Compound; Space group; Method; Remark; Energy of formation [eV/atom]
Ca2LaRuO6; P-1; r2SCAN meta-GGA; -; -2.65
cubic PbHfO3; Pm-3m; DFT-LDA; -; -2.95
LiBC4N4; P-43m; PET-OMAD-S+D3(BJ) (machine-learned potential); -; 0.04
BaSrP2F10; Imm2; SG4; doubtful: it includes the strain energy of another functional's geometry; -2.82